Simulation summary

YAu3B2 (P6/mmm) | r²SCAN-L | density of states within about 0.2 eV of the Fermi energy: 0.546 states/eV per atom
CuMoZn (P4mm), keeping the MoIrZn lattice | r²SCAN+SOC | density of states within about 0.2 eV of the Fermi energy: 0.429 states/eV per atom